DFT results

rev-vdW-DF2 gives ZnF + H → Zn + HF (all species adsorbed on Ru(0001)) (remark: the saddle is only one stage's, and another may be higher; DFT didn't follow the whole path) a Zn–F distance in the transition state, breaking bond of 2.00 Å, a dTS(F-H), forming bond of 1.30 Å, a magnitude of the imaginary frequency at the transition state in the rigid-slab approximation of 1062 cm^-1, a q_ads(TS), net Bader charge of 0.04 e and a ZPE difference between transition state and initial state of -0.09 eV. rev-vdW-DF2 gives the elementary step ZnF2* + * → ZnF* + F* on Rh(111) a Zn–F distance in the transition state, breaking bond of 2.40 Å, a magnitude of the imaginary frequency at the transition state in the rigid-slab approximation of 64 cm^-1, a q_ads(TS), net Bader charge of -0.43 e and a ZPE difference between transition state and initial state of -0.01 eV.